| Formula | Symmetry | System | Functional | Remark | Result |
|---|---|---|---|---|---|
| the aqueous oxidation of the Si-H bond of Si(SiH3)2F-H (a cluster model of silicon) by H2O2 with F⁻ | - | 3 further explicit waters, etchant at 1 mol/L, its parts already together, multistep oxidation | r²SCAN-D4/SMD//B3LYP-D4 | this method missed its lab check | Gibbs free energy barrier at 25 °C (largest rise from the reactants or any preceding minimum, including off-path minima) 31.3 kJ mol⁻¹; decadic logarithm of the Eyring–Polanyi rate per bond in s⁻¹ at 25 °C with the pre-formed etchant complex at 1 mol dm⁻³ 7.3 |
| outward N diffusion at W(110) | - | N coverage 10.5 atoms/nm² (6 per cell), most weakly bound atom moving from its most stable subsurface site (depth ≤ 2.15 Å) to its most stable surface site, the rest staying adsorbed | BEEF-vdW on rescaled rev-vdW-DF2 geometries | not checked against measurements; the saddle leads to a state with another adatom moved | overall energy barrier without zero-point correction 1.17 eV |
| transition state for the gas-phase abstraction reaction HfF$_{4}$ + SiCl$_{3}$ → HfF$_{3}$ + SiCl$_{3}$F | - | on the doublet surface | ωB97X-D3(BJ) | - | summed atomic spin populations Σρ_spin of the reactant 1 fragment 0.09 |
| Y,H-codoped polar orthorhombic ZrO$_{2}$ (Pca2₁) with Y on 6.25% of cation sites and H on 3.12% of anion sites | - | zero pressure, one Zr$_{30}$Y$_{2}$O$_{62}$H$_{2}$ SQS | LDA | not checked against measurements | Hill-averaged bulk modulus 219 GPa; Hill average of the shear modulus, μ$_{H}$ 104 GPa |
| Rh(100) surface step *Rh(acac)2 + *O → *Rh(CH$_{3}$C(O)CHC(CH$_{2}$)O)(acac) + *OH | - | acac: acetylacetonate | optB88-vdW//rev-vdW-DF2 | the same calculation in rev-vdW-DF2 missed its lab check | activation barrier from reactants adsorbed at infinite separation 0.75 eV |
| sinoite (disilicon dinitride oxide) | - | antisite N on the O sublattice complexed with antisite O on the N sublattice, charge -1, spin 1/2, about C1 symmetry, nucleus: N with 3 Si at 1.72 to 1.75 Å, 1.75 Å from the atom with the most spin, the lower in isotropic coupling's size of 2 such | r²SCAN on HSE06 geometries | this charge is never the stable one | ¹⁴N quadrupole coupling constant e²qQ/h -2.06 MHz; Voronoi spin population of the atom 0.059 electrons |
| one Ir-for-Al substitution 5.4 Å deep in Al$_{3}$Ti(110) with Al termination | - | - | r²SCAN+rVV10 on rescaled rev-vdW-DF2 geometries | the same calculation in rev-vdW-DF2 missed its lab check on pure metals | ΔE$_{sub}$ (Ir from Ir(s), Al to Al(s)) -0.50 eV |
| cubic indium(III) oxide | - | Sn at the In position complexed with an O self-interstitial, charge 0, spin 1/2, on the In site with 6 O at a mean 2.19 Å, about C1 symmetry, nucleus: In with 6 O at 2.09 to 2.21 Å, 3.84 Å from the atom with the most spin | HSE06 | this charge is never the stable one; the isotropic part lacks core polarization | Fermi contact hyperfine parameter a of ¹¹⁵In -41.2 MHz; axial hyperfine parameter b for indium-115 (with A∥ = a + 2b) 3.82 MHz |
| amorphous InGaZnO4 of low density (4.75 g/cm³) | - | O atom (neighbours Ga at 1.85 Å (which has 5 O), Ga at 1.85 Å (4 O), Zn at 2.08 Å (4 O)), defect-free, quenched sample 6, 1 eV broadening, energy scale calibrated to ZnO's measured peak | r²SCAN with half a core hole | not checked against measurements; a learned potential made the glass | O K-edge σ$_{abs}$ at peak 1 of 3 1.38 Mb; absolute height of the 2nd of 3 peaks in the oxygen K-edge absorption spectrum 0.94 Mb; peak absorption cross section σ$_{peak}$ at the oxygen K edge (3rd peak out of 3) 0.59 Mb |
| Ge(111) with a monolayer of H (one on each outermost Ge atom) | - | etch step (*Ge)SiI3 + H(g) → *Ge• + SiHI3(g) (H• breaking the last Si-Ge back bond, from the Si side), lateral cell size: 1.25 nm² | rev-vdW-DF2//r²SCAN+rVV10 | r2SCAN+rVV10 missed its lab check on barriers; a lower path may exist; a state is metallic, and so sensitive to the k-mesh; any barrier to the etchant's arrival is left out; for an etchant aimed at that atom, though a free one may go elsewhere; semilocal DFT tends to lower or remove radicals' barriers | activation energy relative to the start of the reaction path 0.14 eV |
| dried amorphous SiO$_{2}$ substrate with exposed, strained silicon sites and 1.4 × 10¹⁴ free OH groups per cm² | - | O atom (bonded to C and Si; one of 3 alike) of intact adsorbed Si(OEt)4, adsorption density 0.69 nm⁻² | r²SCAN ΔSCF on r²SCAN+rVV10 geometries | its lab check passed, but had no case like this; one small patch, and a learned potential made the glass; the surface is metastable, as it has a lower form; at best metastable, as a reacted form is lower | O 1s binding energy (referenced to the vacuum level of the adsorbate-free surface, calibrated to one measured line) 538.71 eV; binding energy offset of the oxygen 1s photoemission peak from the substrate's own peak 0.54 eV; initial-state contribution to the O 1s core-level shift relative to the substrate peak 0.50 eV; O 1s XPS shift due to final-state effects, measured from the substrate's own peak 0.04 eV |
| monolayer puckered SnS (free-standing) containing Al_Sn | - | - | HSE06 | such values missed their lab check | (0/+1) CTL above the VBM 1.47 eV; (0/+1) CTL below the CBM 0.77 eV; CTL (+1/0) w.r.t. vacuum -3.74 eV; (−1/0) CTL above the VBM 1.69 eV; (−1/0) CTL below the CBM 0.54 eV; CTL (0/-1) w.r.t. vacuum -3.52 eV |
| gas-phase reaction Ru(EtCp)(dmpd) + Si(NH2)4 → Ru(dmpd)(NH2) + Si(NH2)3(cyclo[C(CH2CH3)CHCHCHCH]) | - | second reactant: a molecular model of an amino group; surface modeled: silicon nitride; dmpd: 2,4-dimethylpentadienyl | PW6B95-D3(BJ)//ωB97X-D3(BJ) | not checked against measurements; another of the model's groups binds in the highest saddle, which may lie too low; a lower saddle may exist | enthalpy of the singlet transition state for step 2 of 2 relative to the separated reactants at 298 K 225.4 kJ mol⁻¹ |
| intermediate in the aqueous oxidation of the Si-H bond of Si(SiH3)F2-H (a cluster model of silicon) by H2O2 with F⁻ | - | 3 further explicit waters, etchant at 1 mol/L, its parts already together, multistep oxidation; at this point: adduct | ωB97M-V/SMD//B3LYP-D4 | - | Wiberg bond order (WBO) of the silicon–hydrogen bond to the leaving group 0.83; IAO partial charge of the central Si 1.31 e; leaving-hydrogen IAO charge -0.22 e; Si–O Wiberg index for the newly created bond 0.51 |
| gas-phase silylation Ir(acac)(CO)2 + Si2Cl6 → Ir(SiCl3)(CO)2 + SiCl3OC(CH3)(CHC(CH3)(O)) | - | acac: acetylacetonate | PW6B95-D3(BJ)//ωB97X-D3(BJ) | not checked against measurements; part of the path wasn't followed, so the barrier may be higher | activation enthalpy at 298 K relative to the separated reactants on the singlet surface 114.8 kJ mol⁻¹ |
| Co(CO)$_{2}$(NO)* → Co(CO)(NO)* + CO* on Al/Co-terminated CoAl(110) | - | - | harmonic transition-state theory on RPBE//rev-vdW-DF2 | a ligand is bound by another atom than usual | log10 of the reverse rate constant in s⁻¹ at 300 °C, per site at unit coverages 8.4 |
| gas-phase dissociative electron attachment e⁻ + MgH(NEt2) → Mg(NEt2)⁻ + H | - | - | r²SCAN-D4//ωB97X-D3(BJ) | not checked against measurements | thermodynamic threshold (T = 0 K) 1.95 eV |
| aluminum nitride | - | S at the N position complexed with S at the N position, charge -1, spin 1/2, about Cs symmetry, nucleus: Al with 3 N at 1.89 to 1.90 Å and 1 S at 2.25 Å, with the most spin | PBEsol on HSE06 geometries | - | ²⁷Al quadrupolar coupling constant 2.52 MHz; Voronoi spin population of the atom 0.254 electrons |
| H interstitial near the interface of SiO$_{2}$ on the (0001) and (000-1) faces of 4H-SiC, model 3 | - | interface 1, 4H-SiC(0001) (Si face) against a-SiO$_{2}$, site 1.4 Å into the SiO$_{2}$, nearest neighbours 1 C for charge +1 and 1 C for charge -1 | HSE06 | one site in one model; its rebonding leaves an atom further out short of a bond; this method missed its lab check | effective Hubbard correlation energy U of the defect at charge 0 1.03 eV |
| an O vacancy near the interface of SiO2 on relaxed Si0.25Ge0.75(001) | - | 1.4 Å into the amorphous SiO2 from interface 1, total charge 0, reaction: Si-Si + H2 → Si-H + H-Si | HISS + transition-state theory with a kT/h prefactor | one path at one site in one model; the products have a lower arrangement; not checked against measurements | common logarithm of the zero-point-corrected back-reaction rate in s⁻¹ at 125 °C -10.9; common logarithm of the zero-point-corrected back-reaction rate in s⁻¹ at 400 °C -0.9 |
| Hf-O bond cleavage in the Hf(OH)$_{3}$-OZr(OH)$_{3}$ cluster model of doped or mixed HfO$_{2}$ by H$_{3}$PO$_{4}$ in aqueous solution | - | 3 additional explicit water molecules, 1 M etchant, pathway in which the metal first binds the incoming group | ωB97M-V/SMD//B3LYP-D4 | this method missed its lab check; the metal has fewer neighbors than in many solids, so may react far more easily than its film; the metal may hold too few waters; ωB97M-V's barriers on metals are below measured ones; forms with a further bridge, which can be much lower, were left out | gas-phase electronic term ΔE‡_gas of the Gibbs energy of activation at 25 °C 160.8 kJ mol⁻¹; continuum solvation contribution to ΔG‡ at 25 °C -107.0 kJ mol⁻¹; ZPE contribution to ΔG‡ at 25 °C 3.2 kJ mol⁻¹; ΔH‡_thermal (25 °C, excl. ZPE) -2.6 kJ mol⁻¹; activation entropy term −TΔS‡ at 25 °C 4.6 kJ mol⁻¹ |
| zinc-blende InP | F-43m | interstitial In, net spin 0 μB at charge +3 and 1 μB at charge +2 | HSE06 | such values missed their lab check | luminescence band width at 0 K for capture of an electron by the defect with charge +3 0.16 eV; 0 K emission peak width (FWHM) for capture of a VBM hole by the +2 charge state 0.18 eV |
| Ta adatom at a close-packed Nb(110) step | - | - | transition-state theory on r²SCAN+rVV10 with PBEsol's prefactor | this method missed its lab check on barriers; the slab's magnetism may be an artefact | per-path rate constant for interlayer hopping down the step at 25 °C 3.1e-19 s⁻¹; per-path rate constant for interlayer hopping down the step at 100 °C 4.7e-13 s⁻¹; per-path rate constant for interlayer hopping down the step at 250 °C 5.2e-06 s⁻¹; per-path rate constant for interlayer hopping down the step at 400 °C 0.042 s⁻¹ |
| MgO | Fm-3m | Li on Mg's site next to a vacancy of Mg, charge 0, spin 1/2, about C2v symmetry, nucleus: Li with 6 O at 1.90 to 2.23 Å, part of the defect, 2.07 Å from the atom with the most spin | PBEsol on HSE06 geometries | - | a$_{iso}$(⁷Li) -3.49 MHz; dipolar HFCC A$_{dip}$ of ⁷Li (A∥ = A$_{iso}$ + 2A_dip) 2.42 MHz; C$_{Q}$(⁷Li) 0.13 MHz; Voronoi spin population of the atom 0.009 electrons |
| amorphous In-Zn mixed oxide with a molar In-to-Zn ratio of 2:1 | - | In atom (neighbours O at 2.04, 2.05, 2.10, 2.13 and 2.22 Å; nearest metal In at 3.12 Å), sample 8, generated by quenching, no defect introduced | r²SCAN ΔSCF | not checked against measurements; a learned potential made the glass | XPS chemical shift ΔE$_{b}$ of the In 3d level relative to its mean in the defect-free film 0.34 eV |
| La,Cl-codoped polar orthorhombic ZrO$_{2}$ (Pca2₁) with La on 6.25% of cation sites and Cl on 3.12% of anion sites | - | zero stress, single Zr$_{30}$La$_{2}$O$_{62}$Cl$_{2}$ SQS, single domain, axis 1 ∥ long axis, axis 3 ∥ P (fluorite reference) | r²SCAN+rVV10 | not checked against measurements | piezoelectric strain constant d$_{33}$ -3.9 pm/V; piezoelectric strain constant d$_{31}$ -2.9 pm/V; piezoelectric strain constant d$_{32}$ -3.2 pm/V; piezoelectric strain constant d$_{15}$ -3.1 pm/V; piezoelectric strain constant d$_{24}$ 8.2 pm/V; substrate-clamped piezoelectric response d33,f along c -5.86 pm/V |
| hexagonal vanadium aluminum carbide | P6$_{3}$/mmc, #194 | Ta at the Al position | r²SCAN | not checked against measurements | defect formation energy of dissolved Ta, chemical potentials fixed by bulk Ta and bulk Al 0.92 eV |
| the aqueous reaction H2O + Ge(GeH3)2(OGeH3)2 → GeH4 + Ge(OH)(GeH3)(OGeH3)2 | - | undissociated molecules at 1 mol/L in pure water, no explicit solvent | PBE0-D3(BJ)/SMD//B3LYP-D4 | checked against only a few measurements | Gibbs free energy of reaction at 25 °C -13.8 kJ mol⁻¹ |
| a-Al$_{2}$O$_{3}$/a-In$_{3}$GaZn$_{2}$O$_{8}$ stack | - | Al atom (bonded to 5 O at 1.74 to 2.06 Å; 3.5 Å from the defect's centre; 2.1 Å into the amorphous Al2O3 from the interface) at an O vacancy with added S (charge +4; 1.3 Å into the amorphous In3GaZn2O8 from the interface) in a stack | r²SCAN ΔSCF on HSE06 geometries | atoms' shifts narrowly missed their lab check; one small model of the interface; includes a wider rearrangement of the stack; atoms move off their sites; the passivant doesn't stay bonded at the defect; the frozen core made Al's shifts 12% off in test molecules | Al 2p binding energy shift relative to the average inside the defect-free amorphous Al$_{2}$O$_{3}$ 1.73 eV |
| amorphous In-Zn mixed oxide with a molar In-to-Zn ratio of 1:5 | - | O atom (bonded to 4 Zn at 1.91 to 2.05 Å), sample 4, generated by quenching, no defect introduced | r²SCAN | such values missed their lab check; a learned potential made the glass | NQCC C_Q for ¹⁷O 1.81 MHz; EFG asymmetry parameter η 0.89 |
| vapor-phase protonolysis of Zr(N(CH$_{3}$)$_{2}$)4 with HI, yielding Zr(N(CH$_{3}$)$_{2}$)3I + HN(CH$_{3}$)$_{2}$ | - | - | collision theory for hard spheres 5 Å across | not checked against measurements; no saddle was found, and the real rate may be far lower | log10 k$_{∞}$ at 100 °C (upper limit, k$_{∞}$ in cm³ molecule⁻¹ s⁻¹) -9.6; log10 k$_{∞}$ at 200 °C (upper limit, k$_{∞}$ in cm³ molecule⁻¹ s⁻¹) -9.6; log10 k$_{∞}$ at 300 °C (upper limit, k$_{∞}$ in cm³ molecule⁻¹ s⁻¹) -9.5; log10 k$_{∞}$ at 400 °C (upper limit, k$_{∞}$ in cm³ molecule⁻¹ s⁻¹) -9.5 |
| RuAl on Al-terminated RuAl(100) (thermal ALD, pulse order: RuH$_{2}$(PF$_{3}$)$_{4}$, Al(CH$_{3}$CH(CH$_{2}$)CH$_{3}$)3) | - | doses: 10 Pa for 2 s then 100 Pa for 10 s, with 5 s purges | a mean-field microkinetic model on r²SCAN+rVV10//rev-vdW-DF2 (worse than guessing on published processes) | this model missed its lab check; growth from the precursor alone may be false; the cycles deposit an excess of the co-reactant's metal, with solid AlP favoured; the co-reactant alone keeps depositing its own metal | net GPC (Al, 300 °C) 56 atoms/nm² |